Formula & Symmetry & Case & Method & Remark & Surface energy [J/m2] \\
\hline
Ni-Cu-Al compound Ni$_3$CuAl$_2$ & #65 & (100) surface, 6.9 Å slab & DFT-PBEsol & - & 2.3 \\
Pt-Au-Cu compound Pt$_6$AuCu$_5$ & #71 & (010) surface, 10.9 Å slab & DFT-HSE06 & doubtful: it includes the strain energy of another functional's geometry & 1.9 \\